First-principles data

adsorbate-free rutile-type GeO2(110), ordered monolayer of the sulfonic acid C12H26O3S (R-SO3H → RSO3* + H*, R = dodecyl, H* on a surface anion), grafting density 2.8 molecules/nm², 1 per simulation cell | rev-vdW-DF2 (remark: this kind of calculation missed its lab check; sensitive to the slab's thickness; such changes were mostly too negative) | vacuum level shift ΔE_vac on coating, excluding band bending: -2.14 eV
Si–N bond cleavage in the silicon nitride cluster model Si(NH2)(OH)2-N(SiH3)2 by F⁻ with NH4⁺ in aqueous solution, with 3 extra waters treated explicitly, 1 mol L⁻¹ preassembled etchant, via an associative path other than the lowest path identified | ωB97M-V/C-PCM//B3LYP-D4 (remark: this method missed its lab check; ωB97M-V's Si-N barriers are far below those from measured etch rates) | ΔG‡(25 °C, largest rise from reactants or any earlier minimum): 61.7 kJ/mol
clean, dimerized Si0.5Ge0.5(100) with p(2x2) dimer buckling, O atom (bonded to Mo, and to Si of the surface) of intact adsorbed MoO2Cl2, surface coverage 0.82 nm⁻² | r2SCAN ΔSCF on r2SCAN+rVV10 geometries (remark: not checked against measurements; one random arrangement of the alloy; at best metastable, as a reacted form is lower; less sure, as electrons probably drifted into a level that the hole pulls down) | O 1s core-electron binding energy shift (ΔCEBE) relative to O bound to Mo in an isolated MoO2Cl2 molecule: -2.35 eV | O 1s core-level shift minus its initial-state part, relative to O bonded to Mo in gas-phase MoO2Cl2: -2.46 eV
polar Pca2_1 ZrO2(111) slab between the (0001) faces of two ruthenium electrodes shorted together, 6 cation planes thick, hcp Ru strained to fit the film, abrupt single-domain model, polarization counted from cubic fluorite, with 1/2 H added for each outermost cation at its top interface, polarized toward the top interface | LDA on r2SCAN+rVV10 geometries (remark: the same calculation in HSE06 missed its lab check) | n-type SBH (polarization away from the interface): 1.34 eV | Φn (P pointing toward the interface): 1.42 eV | p-type Schottky barrier with polarisation pointing away from the interface: 2.46 eV | hole barrier Φh at the interface with positive bound polarization charge: 2.38 eV
GeAsSe (Pnna), phosphorus interstitial (P_{i}) | DD-RSH-CAM (remark: the guest may have taken a host atom's site) | shortest P–As separation, defect charge +1: 2.34 Å
an O vacancy with added H and F near the interface of Al2O3 on GaN(0001), 0.8 Å into the amorphous Al2O3 from interface 1, the Ga face, (0001), of GaN against Al2O3 | HSE (remark: one site in one model; one charge is only metastable; this method missed its lab check) | thermodynamic charge-state transition energy (+2/+1) from the valence band top of GaN: 3.31 eV
freestanding HfO2 membrane with (101) faces and 8 cation layers, derived from the polar oIII polymorph (Pca2_1), polar axis along c, each face with 3 extra O in peroxide form per 36 Å² surface cell | LDA on r2SCAN+rVV10 geometries (remark: not checked against measurements) | vacuum level step across the film (positive-polarization side minus negative-polarization side): -2.01 eV
α-cristobalite SiO2(101) with 4.9 single silanols per nm², surface O atom (bonded to H and Si, and to Hf of the adsorbate; level with the adsorbate-free surface's top heavy atom) beside the adsorbed product of the step O-HfCl3* + AcOH → O-HfCl2(OAc)* + HCl (earlier: HfCl4 binds at O-H and loses Cl as HCl), coverage 0.61 per nm² | r2SCAN+rVV10 (remark: the product may have lower forms) | length of the O–H bond: 0.97 Å | length of the O–Si bond: 1.67 Å | O–Hf bond length to the adsorbate: 2.37 Å
Cu at the coincidence interface of Ir(111) with Ti(0001), one solute atom per 1.02 nm², matched at 16:13 surface cells, rotated by 13.9°, Ti strained by 2.7% and 2.7% | GGA-PBEsol (remark: the same calculation in r2SCAN missed its lab check; an idealized interface, with no sites tried inside the Ti; the interface's composition is only metastable; a lower structure may exist; the conductor would break within itself first) | Rice-Wang ΔW_sep per solute, solute retained on the cleaved Ir surface (< 0 embrittling): -0.18 eV
rocksalt magnesium oxide, magnesium-site niobium (NbMg), μ_tot(q = +3) = 0 μB, μ_tot(q = +2) = 1 μB | r²SCAN | mass-weighted displacement ΔQ between charge states +3 and +2: 1.07 amu^½ Å | largest shift in atomic position between the relaxed +3 and +2 charge states: 0.10 Å
propan-2-ol on the clean copper (100) surface, molecular adsorbate, areal density 0.99 nm⁻² | r2SCAN+rVV10 | shortest bond from adsorbate O to surface Cu: 2.23 Å | largest adsorption-induced change in C-O bond length: 0.035 Å
vanadium aluminum carbide (V2AlC) (P63/mmc), vacancy-mediated migration of potassium, Al-site substitutional–vacancy pair, vacancy also on the Al site | r²SCAN | magnetic moment of K in the lowest-energy state: 0 Bohr magnetons | ground-state relaxation volume: 10.2 Å^3 | shortest K-V distance in the lowest-energy state: 2.41 Å | shortest K-Al distance in the lowest-energy state: 2.79 Å
vacuum-separated ZrO2 (111) slab containing 6 cation layers and constructed from the monoclinic structure (space group P21/c), bare, 1 Si substituting Zr per 49 Å² of cell area, dopants placed mid-slab | one-shot HSE06 on r2SCAN+rVV10 orbitals and geometries (remark: not checked against measurements) | ΔE_sol (reactant α-cristobalite, product m-ZrO2): 2.209 eV per Si
bixbyite indium oxide, zinc–hafnium complex (ZnIn–HfIn), charge 0, on the In site with 6 O at 2.13 to 2.23 Å and the In site with 6 O at 2.18 Å, atom: Hf with 6 O at 2.03 to 2.19 Å, part of the defect | r2SCAN ΔSCF (remark: such values missed their lab check, which had only other elements; the frozen core may make Hf's shifts 10 to 20% too large) | ΔEB(Hf 4f) relative to Hf_In (q = +1): -0.49 eV | initial-state contribution to the Hf 4f core-level shift relative to substitutional Hf on the In site in charge state +1: -0.48 eV | core-hole screening contribution to the Hf 4f binding-energy shift with respect to substitutional Hf_In with charge +1: -0.01 eV
an O vacancy near the interface of orthorhombic Hf0.5Zr0.5O2(100) on amorphous Al2O3, 2.3 Å into the amorphous Al2O3 from interface 1, at a site bonded to 3 Al | r²SCAN (remark: one site in one model; shallow levels aren't counted; a lower structure may be missing) | stable charge state (EF at VBM of orthorhombic Hf0.5Zr0.5O2): 2 e | stable charge state with the Fermi level at the CBM of orthorhombic Hf0.5Zr0.5O2: 0.00 e
gaseous InCl3(thf), name: trichloro(tetrahydrofuran)indium | binary-encounter-Bethe (BEB) theory on G0W0 levels//ωB97X-D3(BJ) (remark: not checked against measurements) | 12 eV total electron ionisation (EI) cross-section: 0.436 Å² | 15 eV total electron ionisation (EI) cross-section: 3.45 Å² | 20 eV total electron ionisation (EI) cross-section: 9.17 Å² | 30 eV total electron ionisation (EI) cross-section: 17.4 Å² | 50 eV total electron ionisation (EI) cross-section: 24.4 Å² | 70 eV total electron ionisation (EI) cross-section: 25.9 Å²
hexagonal lanthanum oxide, lanthanum-site copper (CuLa), μ_tot(q = +2) = 2 μB, μ_tot(q = +1) = 1 μB | DD-r2SCAN (remark: it has rearranged away from the named sites; the same atoms are lower as another defect; from an extrapolated curve; such values missed their lab check) | E(q = +2, Req of q = +1) − E(q = +2, Req of q = +2): 1.05 eV | Huang-Rhys parameter for charge state +2, from the relaxed geometry of charge state +1: 39
chlorine-terminated silicon (100) in the 2×1 reconstruction (one Cl at each end of every dimer), one impact of a neutral 5 eV F atom, normal incidence aimed 1.91 Å from one Si and 0.14 Å from another, these lying 1.2 Å and 2.5 Å below the top respectively, slab at 0 K | r2SCAN+rVV10 on r2SCAN geometries (remark: not checked against measurements; one trajectory, not a mean) | residual energy change of the relaxed slab with the F and everything it emitted, at rest, versus the pristine slab and the isolated projectile: -2.42 eV
boron nitride (BN) (P63mc), wurtzite phase, under uniaxial tensile stress in the [2-1-10] direction | r²SCAN | ε_trans along [0001] at ε_axial = +15%: -0.7 %
Cu at the Σ3(111)[1-10] coherent twin boundary in fcc Al, on Al sites, solute coverage 2.89 atoms/nm² | r²SCAN (remark: the solute's site lies off the boundary plane) | minimum Cu-Al distance: 2.76 Å | change in grain boundary normal expansion with respect to the clean boundary: -0.03 Å
amorphous In-Zn mixed oxide with a molar In-to-Zn ratio of 5:1, O atom (bonded to 3 In; 2.99 Å from the defect) at interstitial H (charge -1; as a hydroxyl; nearest metals In at 2.7 Å, In at 2.7 Å, In at 2.9 Å, In at 3.3 Å and In at 3.3 Å) | LAK on r2SCAN geometries (remark: such values missed their lab check; a learned potential made the glass; metals trap two of the electrons, and in HSE06 such forms are almost never as stable as charge +1; includes a lasting rearrangement of the glass) | ¹⁷O quadrupole coupling constant (C_Q): 3.27 MHz
lead zirconate (PbZrO3) (Pbam), platinum interstitial (Pt_{i}) | HSE (remark: this charge state isn't settled) | shortest Pt–O separation, defect charge -4: 2.56 Å
pristine W(110), N atom (bonded to 3 F, and to W of the surface) of intact adsorbed NF3, surface coverage 0.88 nm⁻² | r2SCAN ΔSCF on r2SCAN+rVV10 geometries (remark: not checked against measurements; at best metastable, as a reacted form is lower) | EB(N 1s) + Φ(adsorbate-free surface) − EB(N 1s of N bonded to 3 F in gas-phase NF3): -4.32 eV | initial-state N 1s binding energy shift (vs. N bound to 3 F in gaseous NF3, work function of the adsorbate-free surface added): 1.34 eV | final-state (FS) term of the N 1s CLS (ref. N bound to 3 F in NF3 gas, adsorbate-free surface WF added): -5.66 eV
H2O* → OH* + H* step on Mo(110) with a PhCH3 precoverage of 1.1 nm⁻², simulation cell of 1.75 nm² in the surface plane | harmonic transition-state theory on RPBE//rev-vdW-DF2 (remark: any barrier to entering the layer is left out) | log10 of the reactive sticking probability at 300 °C, assuming no blocking by the layer: -5.0
amorphous In-Ga mixed oxide with a molar In-to-Ga ratio of 1:2, O atom (bonded to 1 In and 2 Ga; 3.87 Å from the defect) at interstitial H (charge +1; as a hydroxyl; nearest metals Ga at 2.5 Å, Ga at 2.6 Å, Ga at 2.8 Å, Ga at 2.9 Å and In at 3.1 Å) | r²SCAN (remark: not checked against measurements; a learned potential made the glass; includes a lasting rearrangement of the glass; without the cell's charged background, about 0.2 eV higher per unit of positive charge; with the core hole its sign may differ) | initial-state O 1s core-level binding energy shift relative to the O average in the defect-free film: -0.20 eV | initial-state chemical shift of the O 1s XPS binding energy from the same atom's defect-free value: 0.46 eV
amorphous phase of Ni60Al15N25, liquid-quenched, initial magnetic moments all aligned | GGA-PBEsol (remark: some light atoms bonded to each other; a learned potential made the glass) | density of states at the Fermi level: 0.58 states/(eV atom)
a Se vacancy near the interface of h-BN on monolayer WSe2, 1.6 Å into the monolayer WSe2 from interface 1 | r2SCAN+rVV10 (remark: one site in one model; shallow levels aren't counted; includes a wider rearrangement of the stack) | equilibrium charge state at EF = E_VBM of monolayer WSe2: 0.00 e | energetically most favourable defect charge with the Fermi level at the CB edge of a single WSe2 layer: -1 e
wurtzite gallium nitride, fluorine–calcium complex (FN–CaGa), charge -1, atom: F with 2 Ga at 1.88 to 2.11 Å and 1 Ca at 2.14 Å, part of the defect | r²SCAN | ground-state q_Bader(F): -0.84 e
AlN (F-43m), in tension along [100], other stresses relaxed | r²SCAN (remark: past the first instability in r2SCAN) | length of the most stretched Al–N bond at 37.5% tensile strain: 2.108 Å | length of the most stretched Al–N bond at 40% tensile strain: 2.130 Å | length of the most stretched Al–N bond at 42.5% tensile strain: 2.151 Å | length of the most stretched Al–N bond at 45% tensile strain: 2.173 Å | length of the most stretched Al–N bond at 47.5% tensile strain: 2.195 Å | length of the most stretched Al–N bond at 50% tensile strain: 2.216 Å
amorphous In-Ga-Zn-O (In:Ga:Zn = 5:1:3), O atom (bonded to 2 In and 1 Ga; 3.44 Å from the defect) at an O vacancy (charge 0; the missing O was bonded to 2 In, 1 Ga and 1 Zn; nearest metals In at 1.7 Å, In at 1.9 Å, Zn at 2.6 Å, Ga at 3.2 Å and Ga at 3.3 Å) | HSE06 on r2SCAN geometries (remark: such values missed their lab check; a learned potential made the glass) | ¹⁷O quadrupole coupling constant (C_Q): 5.02 MHz
Zn-substituted InAlP2 (P-4m2, 3.12% of Al atoms replaced, dopant density 3.4×10²⁰ cm⁻³), periodically doped ordered alloy, neutral impurities, r2SCAN cell parameters from before doping, excluding SOC | TASK on r2SCAN geometries (remark: the same calculation in HSE06 missed its lab check) | Drude optical mass parallel to c for the rigid valence bands of the undoped host with the same number of holes: 0.680 m0 | m_opt,⊥c of the pristine host under rigid-band hole doping to the same carrier concentration: 0.540 m0
clean InP (110), reaction GaCl3(g) → GaCl2* + Cl* (dissociative adsorption; GaCl2 goes to the P atom and Cl to the In atom) at two bonded surface atoms (bare In and bare P), 1.47 nm² slab cell | transition-state theory on HSE06-D3(BJ)//r2SCAN+rVV10 (remark: r2SCAN+rVV10 missed its lab check on barriers) | log10[k(400 °C)/s⁻¹], starting from the adsorbed state: 6.7 | log10[k(550 °C)/s⁻¹], starting from the adsorbed state: 7.8 | log10[k(700 °C)/s⁻¹], starting from the adsorbed state: 8.6